First-principles data

Crystal, Case, Theory, Remark, Result
a-InGaZnO4 with 6.9 OH/nm², "reaction O-SiH2(NEt2)* + H2O → O-SiH2(OH)* + HNEt2 (co-reactant's ligand exchange; following O-H* + SiH2(NEt2)2 → O-SiH2(NEt2)* + HNEt2; the grafted Si is bonded to one O of the surface), 1.16 nm² supercell", transition-state theory on ωB97M-V//r²SCAN+rVV10, r2SCAN+rVV10 missed its lab check on barriers; a lower path may exist; one patch of a glass that a learned potential made, "log10 of the rate constant of crossing the barrier in s⁻¹ (from the adsorbed state, 300 °C) 4.0; log10 of the rate constant of crossing the barrier in s⁻¹ (from the adsorbed state, 400 °C) 5.1"
otherwise H-covered Ge/Si(001)-(2×1) with 1 ML Ge, "reaction SiHCl* → Si* + HCl(g) (elimination from an adsorbed fragment; the group's Cl leaves with one of its own H atoms) bridging neighbouring atoms of two dimers in one row (Ge and Ge), 2.36 nm² supercell", transition-state theory on HSE06-D3(BJ)//r²SCAN+rVV10 with a ωB97M-V cluster correction, not checked against measurements, log10 of the rate constant of crossing the barrier in s⁻¹ (400 °C) -7.2; log10 of the rate constant of crossing the barrier in s⁻¹ (600 °C) -2.3; log10 of the rate constant of crossing the barrier in s⁻¹ (800 °C) 0.8; log10 of the rate constant of crossing the barrier in s⁻¹ (1000 °C) 2.9
Si(001)-(2×1) with all other surface sites capped by H, "reaction SiH2Cl2(g) → SiH2Cl* + Cl* (dissociative adsorption) at the two atoms of one dimer (bare Si and bare Si), 2.36 nm² supercell", transition-state theory on HSE06-D3(BJ)//r²SCAN+rVV10 with a CCSD(T) cluster correction, r2SCAN+rVV10 missed its lab check on barriers, "log10 of the rate constant of crossing the barrier in s⁻¹ (from the adsorbed state, 800 °C) 11.3; log10 of the rate constant of crossing the barrier in s⁻¹ (from the adsorbed state, 1000 °C) 11.4"
"OH-terminated α-cristobalite SiO2(101), 4.9 single SiOH/nm²", "reaction O-MoOCl3* + H2O → O-MoCl3(OH)2* (addition across a double bond; following O-H* + MoOCl4 → O-MoOCl3* + HCl; the grafted Mo is bonded to one O of the surface), 1.63 nm² supercell", transition-state theory on rev-vdW-DF2//r²SCAN+rVV10, not checked against measurements; a higher saddle may lie on the way, "log10 of the rate constant of crossing the barrier in s⁻¹ (from the adsorbed state, 300 °C) 0.2; log10 of the rate constant of crossing the barrier in s⁻¹ (from the adsorbed state, 400 °C) 2.0"
β-Si3N4(0001) with 6.0 NH2 and 6.0 NH per nm², "reaction N-H* + SiH2(NHtBu)2 → N-SiH2(NHtBu)* + tBuNH2 (first ligand exchange), 1.50 nm² cell", transition-state theory on r²SCAN+rVV10, this method missed its lab check on barriers, "log10 of the rate constant of crossing the barrier in s⁻¹ (from the adsorbed state, 100 °C) -5.8; log10 of the rate constant of crossing the barrier in s⁻¹ (from the adsorbed state, 200 °C) -1.9; log10 of the rate constant of crossing the barrier in s⁻¹ (from the adsorbed state, 300 °C) 0.5; log10 of the rate constant of crossing the barrier in s⁻¹ (from the adsorbed state, 400 °C) 2.3"
H-covered Ge(111), "reaction H* + H* → H2(g) (recombinative desorption) at two neighbouring top atoms (Ge-H and Ge-H), 1.25 nm² supercell", transition-state theory on rev-vdW-DF2//r²SCAN+rVV10, r2SCAN+rVV10 missed its lab check on barriers, log10 of the rate constant of crossing the barrier in s⁻¹ (300 °C) 1.1; log10 of the rate constant of crossing the barrier in s⁻¹ (400 °C) 2.9; log10 of the rate constant of crossing the barrier in s⁻¹ (500 °C) 4.3
clean Si0.75Ge0.25(001)-(2×1) at the in-plane lattice constant of Si (−1.0% strain), "reaction AsH3(g) → AsH2* + H* (dissociative adsorption) at the two atoms of one dimer (bare Si and bare Si), 2.36 nm² supercell", transition-state theory on RPBE//r²SCAN+rVV10, r2SCAN+rVV10 missed its lab check on barriers; one random arrangement of the alloy, "log10 of the rate constant of crossing the barrier in s⁻¹ (from the adsorbed state, 800 °C) 10.1; log10 of the rate constant of crossing the barrier in s⁻¹ (from the adsorbed state, 1000 °C) 10.5"
a-HfO2 with 6.7 OH/nm², "etch step *Hf + *OH + HF(g) → *Hf-F + H2O(g) (HF turning OH into H2O), 1.19 nm² supercell", transition-state theory on RPBE//r²SCAN+rVV10, not checked against measurements; one patch of a glass that a learned potential made; other bonds change too; the products lie above the transition state, "log10 of the rate constant of crossing the barrier in s⁻¹ (from an intermediate, 25 °C) 10.0; log10 of the rate constant of crossing the barrier in s⁻¹ (from an intermediate, 250 °C) 11.3; log10 of the rate constant of crossing the barrier in s⁻¹ (from an intermediate, 600 °C) 12.1"